formula; space group; system; functional; remark; pair binding energy (negative = bound) [eV]
Ti8PbO9; R3m; middle one of the dopant pairs; HISS; doubtful: it includes the strain energy of another functional's geometry; -1.067
Sr5LuO12; Pm; far configuration; DFT (r2SCAN); doubtful: it includes the strain energy of another functional's geometry; -0.776
Li6Nb2PO6; P1; middle pair; WC; doubtful: it includes the strain energy of another functional's geometry; -0.363
Mg2Al4Ti2SO11; P1; far pair; SevenNet-l3i5 (machine-learned potential); -; -0.111
Nb4AgAu11; Amm2; middle one of the dopant pairs; PET-OMAD-S (machine-learned potential); -; -0.003
K8CaSe9; Cm; middle one of the dopant pairs; DFT (LDA); doubtful: it includes the strain energy of another functional's geometry; 0.726
K8Au2TeCl5; Cmmm; far pair; PET-OMat-S (machine-learned potential); -; 0.745
Ti5MoSe8; P-1; close pair; SevenNet-0 (machine-learned potential); -; -0.190
Bi6O3GeS5; Cmme; middle one of the dopant pairs; BEEF-vdW; doubtful: it includes the strain energy of another functional's geometry; 0.028
Y21Se12Cl2; P1; close pair; SevenNet-l3i5 (machine-learned potential); -; -0.016
TiSn3SAsSe6; Cm; dopants close together; BEEF-vdW; doubtful: it includes the strain energy of another functional's geometry; -1.051
InSn5Ge6Si4; P1; middle one of the dopant pairs; CHGNet 0.3.0 (machine-learned potential); doubtful: it relaxed to a cell whose proportions differ from the given one's by over 8%; 0.099
Pb6Sn2Se2AsTe5; R3m; middle one of the dopant pairs; MACE-MPA-0 (machine-learned potential); doubtful: the cell, or its vacuum, may be too small for this result; 0.085
Hg7ZnAsTe7; Cm; middle one of the dopant pairs; DFT-PBEsol; doubtful: the reference from which the result counts may be unsound; 0.134
Si10C9Br; Cm; dopants close together; hybrid DFT (HSE06); doubtful: it includes the strain energy of another functional's geometry; -1.743
Y7AuO12; C2/c; far configuration; DFT (r2SCAN); doubtful: the cells may be in different spin or electronic states, so their differences needn't come from the stated change; 0.008